Calculated properties

[r2SCAN+D3(BJ)] S2Se2TaW (space group P3m1), point defect P_{S} (next to 3 W), 1/8 substitution: substitution energy = 1.8 eV
[DFT-PBEsol] B2 AlIr (space group Pm-3m), point defect Sn_{Al}, 1/16 substitution: substitution energy = 3.1 eV
[PET-OMat-S (machine-learned potential)] Al2NbRu4Ti (space group P4/mmm), point defect Hg_{Al} (site 2 of 2), 1/8 substitution: substitution energy = 3.4 eV
[DFT-PBEsol] WC-type NNb (space group P-6m2), point defect Bi_{Nb}, 1/18 substitution (remark: doubtful: it includes the strain energy of another functional's geometry): substitution energy = 6.2 eV
[PET-OMat-S+D3(BJ) (machine-learned potential)] InGa2AlO6 (space group R3), Ge substituting for Al, 1 in 4: substitution energy = 4.2 eV
[LAK] pyrite FeS2 (space group Pa-3), Ir substituting for Fe, 1 in 8 (remark: doubtful: it includes the strain energy of another functional's geometry): substitution energy = 0.1 eV
[DFT (LDA)] wurtzite AlN (space group P63mc), point defect In_{Al}, 1/18 substitution (remark: doubtful: it includes the strain energy of another functional's geometry): substitution energy = 3.7 eV
[r2SCAN+D3(BJ)-ATM] N-phase NaNbO3, point defect N_{O}, 1/18 substitution (remark: doubtful: it includes the strain energy of another functional's geometry): substitution energy = 5.4 eV
[optB88-vdW] D019 WIr3 (space group P63/mmc), Re substituting for W, 1 in 6 (remark: doubtful: it includes the strain energy of another functional's geometry): substitution energy = 0.9 eV
[rSCAN] nitratine (NNaO3), point defect Mg_{Na}, 1/8 substitution (remark: doubtful: it includes the strain energy of another functional's geometry): substitution energy = -0.1 eV
[DFT-PBEsol] KHgAs (space group P63/mmc), Ga substituting for Hg, 1 in 8: substitution energy = 0.3 eV
[AM05] Ge3Si5 (space group Pm), point defect P_{Si} (site 1 of 5), 1/20 substitution (remark: doubtful: it includes the strain energy of another functional's geometry): substitution energy = 0.4 eV